Crystal; Space group; Method; Remark; Result
half-Heusler PtHfGe; F-43m; PET-MAD-S 1.6 (machine-learned potential); -; bulk modulus K 154 GPa
MnAl; Pm-3m; DFT (LDA); without LO-TO splitting; highest-frequency Γ mode without LO–TO splitting 353 cm-1